Simulation summary

According to HSE06, Zr(IO3)4 (P4/n, no. 85) has a bandgap calculated with spin–orbit coupling (SOC) of 4.73 eV.

At the r2SCAN+U level, Rb3VNF5 (I4/m, no. 87) shows a net spin moment of 0.0 μ_B/atom.

According to r²SCAN, Zr8Ti (P-62m, no. 189) has a density of 6.37 g/cm³, a decomposition energy (negative if stable) of 22 meV atom⁻¹, a cohesive energy (E_coh) of 5.56 eV per atom and a total density of states (TDOS) at E_F of 0.88 per eV per atom.

At the r²SCAN level, GdB2C2 (P4/mbm, no. 127) shows a volume of 10 A^3/atom.